{"compound": "orthorhombic Sn2Si3CGe4", "space_group": "Imm2", "method": "PET-OMAD-S (machine-learned potential)", "G_VRH [GPa]": 26.62, "Hill-averaged Young's modulus [GPa]": 71.66, "Poisson's ratio (Hill)": 0.346, "HV (empirical estimate) [GPa]": 4.019, "vL (polycrystal) [km/s]": 4.806, "speed of sound (shear waves, polycrystal) [km/s]": 2.331}
{"compound": "rhombohedral LuAl3O6", "space_group": "R3", "method": "MACE-MPA-0 (machine-learned potential)", "G_VRH [GPa]": 101.2, "Hill-averaged Young's modulus [GPa]": 258.2, "C11 [GPa]": 368.9, "C12 [GPa]": 161.2, "C13 [GPa]": 97.53, "C33 [GPa]": 303.0}
{"compound": "CsCl-type LiPb", "method": "MACE-MPA-0 (machine-learned potential)", "G_VRH [GPa]": 14.57, "Hill-averaged Young's modulus [GPa]": 37.68, "C11 [GPa]": 42.44, "C12 [GPa]": 24.24, "C44 [GPa]": 19.98, "Poisson's ratio (Hill)": 0.293}
{"compound": "orthorhombic B3Al2P3As2", "space_group": "Imm2", "method": "PET-MAD-S 1.6 (machine-learned potential)", "G_VRH [GPa]": 76.58, "Hill-averaged Young's modulus [GPa]": 186.2}
{"compound": "La3Ti2AlO9", "space_group": "P4/mmm", "method": "MACE-MPA-0 (machine-learned potential)", "G_VRH [GPa]": 92.00, "Hill-averaged Young's modulus [GPa]": 239.6, "C11 [GPa]": 338.7, "C12 [GPa]": 136.5, "C13 [GPa]": 138.1, "C33 [GPa]": 315.8}
{"compound": "Al5InAsSb5", "space_group": "Cm", "method": "PET-OMAD-S (machine-learned potential)", "G_VRH [GPa]": 26.28, "Hill-averaged Young's modulus [GPa]": 67.25, "Poisson's ratio (Hill)": 0.280, "HV (empirical estimate) [GPa]": 3.968, "vL (polycrystal) [km/s]": 4.375, "speed of sound (shear waves, polycrystal) [km/s]": 2.420}
{"compound": "monoclinic ZrSi7C8", "space_group": "Pm", "method": "PET-OMAD-S+D3(BJ) (machine-learned potential)", "G_VRH [GPa]": 121.2, "Hill-averaged Young's modulus [GPa]": 303.3, "Poisson's ratio (Hill)": 0.251, "vL (polycrystal) [km/s]": 9.960, "speed of sound (shear waves, polycrystal) [km/s]": 5.741, "θD from elastic constants [K]": 857.6}
{"compound": "1T-HfSe2", "method": "PET-MAD-S 1.6+D3(BJ) (machine-learned potential)", "G_VRH [GPa]": 27.80, "Hill-averaged Young's modulus [GPa]": 67.90, "C11 [GPa]": 116.7, "C12 [GPa]": 22.65, "C13 [GPa]": 11.10, "C33 [GPa]": 62.21}